First-principles data

| Compound | Space group | Case | Functional | Remark | Result |
|---|---|---|---|---|---|
| Ga₅P₃Se₃ | Pmc2₁ | wavelength: 430, thickness: 400, diameter: 20, bias: 0.8, gap: HSE06, bands: semilocal, shift: 0.07 | a photodiode's simulation (drift-diffusion from r2SCAN+rVV10 and HSE06, with an input set by hand) | with an input set by hand | photodiode bandwidth 28.22 GHz; quantum efficiency at 430 nm 84 %; bandwidth-efficiency product 23.61 GHz; saturation current density 6427.3 A/cm² |
| MgInAlGeAs₄ | I4̄ | wavelength: 630, thickness: 500, diameter: 5, bias: 0, gap: HSE06, bands: semilocal | a photodiode's simulation (drift-diffusion, with HSE06's gap and AMSET on r2SCAN's bands) | - | photodiode bandwidth 87.51 GHz; quantum efficiency at 630 nm 97 %; bandwidth-efficiency product 85.29 GHz; saturation current density 12583.2 A/cm² |
| ZnSn₂O₅ | Cmcm | - | a photodiode's simulation (drift-diffusion, with HSE06's gap and AMSET on r2SCAN's bands) | - | photodiode bandwidth 0.89 GHz; bandwidth-efficiency product 0.39 GHz; saturation current density 237.1 A/cm²; quantum efficiency at 355 nm 44 % |
| cubic cadmium selenide | F4̄3m | wavelength: 630, thickness: 500, diameter: 5, bias: 0, gap: G0W0, bands: semilocal | a photodiode's simulation (drift-diffusion, with G0W0's gap and AMSET on r2SCAN's bands) | - | photodiode bandwidth 30.87 GHz; quantum efficiency at 630 nm 92 %; bandwidth-efficiency product 28.30 GHz; saturation current density 4437.4 A/cm² |
| SrGe₂O₅ | P1̄ | wavelength: 193, thickness: 2000, diameter: 80, bias: 5, gap: HSE06, bands: semilocal | a photodiode's simulation (drift-diffusion, with HSE06's gap and AMSET on r2SCAN's bands) | - | photodiode bandwidth 6.01 GHz; quantum efficiency at 193 nm 100 %; bandwidth-efficiency product 6.01 GHz; saturation current density 525.1 A/cm² |
| MgGeAs2 | I-42d | wavelength: 670, thickness: 2500, diameter: 30, bias: 5, gap: HSE06, bands: semilocal, hole mobility: 130 | a photodiode's simulation (drift-diffusion from r2SCAN+rVV10 and HSE06, with an input set by hand) | with an input set by hand | photodiode bandwidth 23.85 GHz; quantum efficiency at 670 nm 100 %; bandwidth-efficiency product 23.75 GHz; saturation current density 3137.0 A/cm² |
| MgAlSbTe | Pmn2₁ | wavelength: 355, thickness: 2000, diameter: 80, bias: 5, gap: HSE06, bands: semilocal | a photodiode's simulation (drift-diffusion, with HSE06's gap and AMSET on r2SCAN's bands) | - | photodiode bandwidth 7.70 GHz; quantum efficiency at 355 nm 100 %; bandwidth-efficiency product 7.70 GHz; saturation current density 432.4 A/cm² |
| cubic Y2O3 | Ia-3 | wavelength: 193, thickness: 2000, diameter: 50, bias: 3, gap: HSE06, bands: semilocal | a photodiode's simulation (drift-diffusion, with HSE06's gap and AMSET on r2SCAN's bands) | - | photodiode bandwidth 6.37 GHz; quantum efficiency at 193 nm 100 %; bandwidth-efficiency product 6.37 GHz; saturation current density 640.3 A/cm² |
| LuYInSbO₇ | Imma | wavelength: 248, thickness: 2000, diameter: 50, bias: 3, gap: HSE06, bands: semilocal | a photodiode's simulation (drift-diffusion, with HSE06's gap and AMSET on r2SCAN's bands) | - | photodiode bandwidth 3.66 GHz; quantum efficiency at 248 nm 100 %; bandwidth-efficiency product 3.66 GHz; saturation current density 548.6 A/cm² |
| potassium uranate | I4/mmm | - | a photodiode's simulation (drift-diffusion, with HSE06's gap and AMSET on r2SCAN's bands) | - | photodiode bandwidth 0.25 GHz; bandwidth-efficiency product 0.25 GHz; saturation current density 17.7 A/cm²; quantum efficiency at 248 nm 100 % |
| ordered CdSe₀.₅S₀.₅ | Pna2₁ | wavelength: 405, thickness: 500, diameter: 20, bias: 1.2, gap: HSE06, bands: semilocal | a photodiode's simulation (drift-diffusion, with HSE06's gap and AMSET on r2SCAN's bands) | - | photodiode bandwidth 33.44 GHz; quantum efficiency at 405 nm 99 %; bandwidth-efficiency product 33.08 GHz; saturation current density 5616.0 A/cm² |
| ZrTaN₃ | R3̄ | wavelength: 355, thickness: 2000, diameter: 80, bias: 5, gap: HSE06, bands: semilocal, electron mobility: 31.5, hole mobility: 14.5 | a photodiode's simulation (drift-diffusion from r2SCAN and HSE06, with an input set by hand) | with an input set by hand | photodiode bandwidth 1.36 GHz; quantum efficiency at 355 nm 100 %; bandwidth-efficiency product 1.36 GHz; saturation current density 644.1 A/cm² |
| Ca₂AsI | R3̄m | - | a photodiode's simulation (drift-diffusion, with HSE06's gap and AMSET on r2SCAN's bands) | - | photodiode bandwidth 1.52 GHz; bandwidth-efficiency product 1.52 GHz; saturation current density 78.7 A/cm²; quantum efficiency at 355 nm 100 % |
| MgAs₄ | P2₁/c | wavelength: 850, thickness: 600, diameter: 5, bias: 1.2, gap: HSE06, bands: hse06 | a photodiode's simulation (drift-diffusion, with HSE06's gap and carriers and r2SCAN's spectrum) | - | photodiode bandwidth 32.43 GHz; quantum efficiency at 850 nm 64 %; bandwidth-efficiency product 20.67 GHz; saturation current density 10492.8 A/cm² |
| CaMgAl₄C₄ | P3̄m1 | wavelength: 405, thickness: 400, diameter: 20, bias: 0.8, gap: HSE06, bands: semilocal, shift: 0.2 | a photodiode's simulation (drift-diffusion from r2SCAN and HSE06, with an input set by hand) | with an input set by hand | photodiode bandwidth 21.33 GHz; quantum efficiency at 405 nm 60 %; bandwidth-efficiency product 12.90 GHz; saturation current density 7367.2 A/cm² |
| Y2GaSbO7 | Imma | wavelength: 248, thickness: 2000, diameter: 50, bias: 3, gap: HSE06, bands: semilocal, shift: -0.8 | a photodiode's simulation (drift-diffusion from r2SCAN and HSE06, with an input set by hand) | with an input set by hand | photodiode bandwidth 3.75 GHz; quantum efficiency at 248 nm 100 %; bandwidth-efficiency product 3.75 GHz; saturation current density 419.0 A/cm² |
| ordered Mg₀.₅Hg₀.₁₂₅Zn₀.₃₇₅Te | P4̄ | wavelength: 355, thickness: 2000, diameter: 80, bias: 5, gap: HSE06, bands: semilocal | a photodiode's simulation (drift-diffusion, with HSE06's gap and AMSET on r2SCAN's bands) | - | photodiode bandwidth 7.38 GHz; quantum efficiency at 355 nm 100 %; bandwidth-efficiency product 7.38 GHz; saturation current density 419.8 A/cm² |
| CdGeSe₃ | C222₁ | wavelength: 470, thickness: 500, diameter: 20, bias: 1.2, gap: HSE06, bands: semilocal | a photodiode's simulation (drift-diffusion, with HSE06's gap and AMSET on r2SCAN's bands) | - | photodiode bandwidth 12.03 GHz; quantum efficiency at 470 nm 88 %; bandwidth-efficiency product 10.64 GHz; saturation current density 3353.5 A/cm² |
| CaSnWO6 | P312 | wavelength: 193, thickness: 2000, diameter: 80, bias: 5, gap: HSE06, bands: semilocal | a photodiode's simulation (drift-diffusion, with HSE06's gap and AMSET on r2SCAN's bands) | - | photodiode bandwidth 1.47 GHz; quantum efficiency at 193 nm 100 %; bandwidth-efficiency product 1.47 GHz; saturation current density 182.4 A/cm² |
| HfMo2O8 | Pmn21 | wavelength: 213, thickness: 1000, diameter: 30, bias: 2, gap: HSE06, bands: semilocal | a photodiode's simulation (drift-diffusion, with HSE06's gap and AMSET on r2SCAN's bands) | - | photodiode bandwidth 2.73 GHz; quantum efficiency at 213 nm 100 %; bandwidth-efficiency product 2.73 GHz; saturation current density 348.3 A/cm² |
| CdGaAsS | Pmn21 | wavelength: 530, thickness: 600, diameter: 10, bias: 0.5, gap: HSE06, bands: semilocal | a photodiode's simulation (drift-diffusion, with HSE06's gap and AMSET on r2SCAN's bands) | - | photodiode bandwidth 76.37 GHz; quantum efficiency at 530 nm 95 %; bandwidth-efficiency product 72.90 GHz; saturation current density 11006.9 A/cm² |
| zinc indium sulfide | I4̄ | - | a photodiode's simulation (drift-diffusion, with HSE06's gap and AMSET on r2SCAN's bands) | - | photodiode bandwidth 7.32 GHz; bandwidth-efficiency product 7.32 GHz; saturation current density 361.0 A/cm²; quantum efficiency at 355 nm 100 % |
| In₂Al₃BiSb₄ | R3m | wavelength: 980, thickness: 1000, diameter: 20, bias: 1, gap: HSE06, bands: hse06 | a photodiode's simulation (drift-diffusion, with HSE06's gap and carriers and r2SCAN's spectrum) | - | photodiode bandwidth 47.67 GHz; quantum efficiency at 980 nm 86 %; bandwidth-efficiency product 41.09 GHz; saturation current density 4175.4 A/cm² |
| ZrGeO4 | I41/a | wavelength: 193, thickness: 1200, diameter: 40, bias: 3, gap: HSE06, bands: semilocal | a photodiode's simulation (drift-diffusion, with HSE06's gap and AMSET on r2SCAN's bands) | - | photodiode bandwidth 4.84 GHz; quantum efficiency at 193 nm 100 %; bandwidth-efficiency product 4.84 GHz; saturation current density 1016.2 A/cm² |
| Ca₂Ga₂O₅ | Pnma | wavelength: 248, thickness: 2000, diameter: 80, bias: 5, gap: HSE06, bands: semilocal | a photodiode's simulation (drift-diffusion, with HSE06's gap and AMSET on r2SCAN's bands) | - | photodiode bandwidth 6.20 GHz; quantum efficiency at 248 nm 100 %; bandwidth-efficiency product 6.20 GHz; saturation current density 711.4 A/cm² |
| RaCeN₂ | Cm | wavelength: 850, thickness: 1500, diameter: 20, bias: 2, gap: HSE06, bands: hse06 | a photodiode's simulation (drift-diffusion, with HSE06's gap and carriers and r2SCAN's spectrum) | - | photodiode bandwidth 2.80 GHz; quantum efficiency at 850 nm 93 %; bandwidth-efficiency product 2.60 GHz; saturation current density 3433.8 A/cm² |
| spinel magnesium thioaluminate | - | wavelength: 248, thickness: 2000, diameter: 50, bias: 3, gap: HSE06, bands: semilocal | a photodiode's simulation (drift-diffusion, with HSE06's gap and AMSET on r2SCAN's bands) | - | photodiode bandwidth 7.01 GHz; quantum efficiency at 248 nm 100 %; bandwidth-efficiency product 7.01 GHz; saturation current density 467.4 A/cm² |
| MgGa₂SiAs₄ | I4̄ | wavelength: 670, thickness: 2500, diameter: 30, bias: 5, gap: HSE06, bands: semilocal | a photodiode's simulation (drift-diffusion, with HSE06's gap and AMSET on r2SCAN's bands) | - | photodiode bandwidth 22.12 GHz; quantum efficiency at 670 nm 100 %; bandwidth-efficiency product 22.11 GHz; saturation current density 2026.0 A/cm² |
| aluminum nitride | - | wavelength: 193, thickness: 2000, diameter: 80, bias: 5, gap: HSE06, bands: semilocal | a photodiode's simulation (drift-diffusion, with HSE06's gap and AMSET on r2SCAN's bands) | - | photodiode bandwidth 15.12 GHz; quantum efficiency at 193 nm 100 %; bandwidth-efficiency product 15.12 GHz; saturation current density 1677.2 A/cm² |
| Bi₃InS₆ | R3m | - | a photodiode's simulation (drift-diffusion, with HSE06's gap and carriers and r2SCAN's spectrum) | - | photodiode bandwidth 4.72 GHz; bandwidth-efficiency product 2.45 GHz; saturation current density 1411.6 A/cm²; quantum efficiency at 980 nm 52 % |
| perovskite SrBiO₃ | - | - | a photodiode's simulation (drift-diffusion, with HSE06's gap and AMSET on r2SCAN's bands) | for evenly absorbed light, since the calculation absorbs none | photodiode bandwidth 4.83 GHz; saturation current density 2155.5 A/cm² |
| Cd₂TeO₅ | C2/c | wavelength: 355, thickness: 2000, diameter: 80, bias: 5, gap: HSE06, bands: semilocal | a photodiode's simulation (drift-diffusion, with HSE06's gap and AMSET on r2SCAN's bands) | - | photodiode bandwidth 4.07 GHz; quantum efficiency at 355 nm 100 %; bandwidth-efficiency product 4.07 GHz; saturation current density 444.8 A/cm² |